crystal  symmetry  functional  remark  formation enthalpy [eV per atom]
TiLi2  #191  r²SCAN  -  0.40
Ga5AlSb6  #157  AM05  doubtful: it includes the strain energy of another functional's geometry  -0.13
LaCuAlSi2  I4mm  PET-OMat-S (machine-learned potential)  -  -0.44
Cs3Ga3Sb2AsH3  #146  GGA-PBEsol  -  -0.35
MgAu2SiTe4  #121  PET-OMat-S (machine-learned potential)  -  -0.23
Mg3Zn2Sn  #123  r²SCAN+SOC  -  -0.06
LiRh2Sn  Fm-3m  PET-OMat-S (machine-learned potential)  -  -0.56
BaSrH3I  #12  r²SCAN  -  -1.07